RuPt12Pd3 (P4/mmm), gold on the platinum site (Au_Pt) (site 4 of 5), on 1 of 24 sublattice sites by HSE06 => density of states within about 0.4 eV of the Fermi energy 1.018 states/eV per atom
MgLaPdSi2 (I-4m2), arsenic on the silicon site (As_Si), on 1 of 10 sublattice sites by PBEsol => density of states within about 0.4 eV of the Fermi energy 0.260 states/eV per atom
Ru5Rh3Pt2 (P3m1), copper on the rhodium site (Cu_Rh) (site 3 of 3), x_Cu = 8.33% by r2SCAN => density of states within about 0.4 eV of the Fermi energy 1.122 states/eV per atom
Zn7Ga3 (P-1), neutral zinc vacancy (V_Zn) (site 2 of 4), 30 atoms per supercell by HSE06 (remark: doubtful) => density of states within about 0.4 eV of the Fermi energy 0.215 states/eV per atom
Mg2In3MnS8 (R-3m), Ga substituting for Mg, 1 in 4 by HSE12s => density of states within about 0.4 eV of the Fermi energy 0.110 states/eV per atom, spin polarisation near the Fermi level 98.75 %, cell spin magnetic moment 9 Bohr magnetons, highest spin moment of any atom 4.596 Bohr magnetons
Pd2CuAl (I4/mmm) by LDA => density of states within about 0.4 eV of the Fermi energy 0.253 states/eV per atom
Ca2Zn3Ga4Sn (P-4m2), neutral zinc vacancy (V_Zn) (8-fold site), 30 atoms per supercell by PBEsol => density of states within about 0.4 eV of the Fermi energy 0.278 states/eV per atom
TbAgCu4 (F-43m) by PBEsol (remark: doubtful) => density of states within about 0.4 eV of the Fermi energy 1.486 states/eV per atom
MgPtIn (F-43m) by r2SCAN+D3(BJ)-ATM => density of states within about 0.4 eV of the Fermi energy 0.410 states/eV per atom
Ta3RhCo8 (P2/m), titanium on the tantalum site (Ti_Ta) (next to 10 Co and 2 Rh), on 1 of 6 sublattice sites by r2SCAN+SOC => density of states within about 0.4 eV of the Fermi energy 0.837 states/eV per atom
Ce2Si7 (Cmmm), In substituting for Si (4-fold site), 1 in 28 by PBEsol => density of states within about 0.4 eV of the Fermi energy 1.069 states/eV per atom
Ti2RhSi2 (P4/mbm) by HSE06 => density of states within about 0.4 eV of the Fermi energy 0.307 states/eV per atom
ScPd6Sb (P4/mmm), arsenic on the antimony site (As_Sb), on 1 of 4 sublattice sites by HSE06 => density of states within about 0.4 eV of the Fermi energy 0.310 states/eV per atom
D019 MoCo3 (P63/mmc), W substituting for Mo, 1 in 6 by r2SCAN => density of states within about 0.4 eV of the Fermi energy 0.692 states/eV per atom, spin polarisation near the Fermi level 0.65 %, cell spin magnetic moment 11.55 Bohr magnetons, highest spin moment of any atom 0.831 Bohr magnetons
Ba2RhAgN (P4/mmm) by PBEsol => density of states within about 0.4 eV of the Fermi energy 0.395 states/eV per atom
TaReS4 (P-1), bromine on the sulfur site (Br_S) (site 3 of 4), on 1 of 24 sublattice sites by r2SCAN => density of states within about 0.4 eV of the Fermi energy 0.239 states/eV per atom
WMnFe4 (F-43m) by r2SCAN => density of states within about 0.4 eV of the Fermi energy 0.579 states/eV per atom, spin polarisation near the Fermi level -1.09 %, highest spin moment of any atom 3.572 Bohr magnetons
PdNi3Ga3Al (R3), neutral C interstitial, 32-atom cell by HISS => density of states within about 0.4 eV of the Fermi energy 0.155 states/eV per atom
Zr3AlO (Cmcm), neutral Zr vacancy (15-fold site), 30-atom cell by r2SCAN => density of states within about 0.4 eV of the Fermi energy 0.610 states/eV per atom
MnPtNi2N (P4/mmm), copper on the manganese site (Cu_Mn), on 1 of 8 sublattice sites by BEEF-vdW => density of states within about 0.4 eV of the Fermi energy 0.996 states/eV per atom, spin polarisation near the Fermi level -1.06 %, cell spin magnetic moment 3.437 Bohr magnetons, highest spin moment of any atom 3.215 Bohr magnetons
YPtPdIn (P63mc) by r2SCAN+SOC => density of states within about 0.4 eV of the Fermi energy 0.516 states/eV per atom
Ba2La2SiGe3 (Cm) by r2SCAN => density of states within about 0.4 eV of the Fermi energy 0.649 states/eV per atom, energy of mixing ΔE_mix (reference states: BaLaSi2 and BaLaGe2, both in space group Cmcm) 3.714 meV atom⁻¹
Mg2In3 (R-3m), neutral In vacancy (next to 6 In and 6 Mg), 35-atom cell by LDA => density of states within about 0.4 eV of the Fermi energy 0.394 states/eV per atom
CuCo3Ni2S8 (R3m), manganese on the nickel site (Mn_Ni) (4-fold site), on 1 of 4 sublattice sites by r2SCAN (remark: doubtful) => density of states within about 0.4 eV of the Fermi energy 0.344 states/eV per atom, spin polarisation near the Fermi level 24.16 %, cell spin magnetic moment 3.068 Bohr magnetons, highest spin moment of any atom 3.889 Bohr magnetons
Pt5Se7Te3 (P3m1), neutral Pt vacancy (site 2 of 5), 45-atom cell by BEEF-vdW => density of states within about 0.4 eV of the Fermi energy 0.321 states/eV per atom
WPd12In3 (P4/mmm), neutral Pd vacancy (site 4 of 5), 32-atom cell by PBEsol => density of states within about 0.4 eV of the Fermi energy 0.550 states/eV per atom
Au4Ag5InSn2 (P3m1), neutral antisite silver on the indium sublattice (Ag_In), 48 atoms per supercell by PBEsol => density of states within about 0.4 eV of the Fermi energy 0.304 states/eV per atom
Ba2Au4Sn3Sb (C222), cesium on the barium site (Cs_Ba), on 1 of 6 sublattice sites by rev-vdW-DF2 => density of states within about 0.4 eV of the Fermi energy 0.460 states/eV per atom
Ag5F6 (C2/m), neutral silver vacancy (V_Ag) (site 2 of 3), 33 atoms per supercell by SOGGA => density of states within about 0.4 eV of the Fermi energy 0.488 states/eV per atom
Y4PtGa3 (Cm), neutral Pt-on-Y antisite (next to 5 Ga and 2 Pt), 32-atom cell by HSE06 => density of states within about 0.4 eV of the Fermi energy 0.540 states/eV per atom
VSnS2Se2 (P-3m1), Al substituting for Sn, 1 in 4 by rev-vdW-DF2 => density of states within about 0.4 eV of the Fermi energy 0.473 states/eV per atom, spin polarisation near the Fermi level 39.99 %, cell spin magnetic moment 3.424 Bohr magnetons, highest spin moment of any atom 0.983 Bohr magnetons
Zr3PdNi3As4 (Pm) by LDA => density of states within about 0.4 eV of the Fermi energy 0.396 states/eV per atom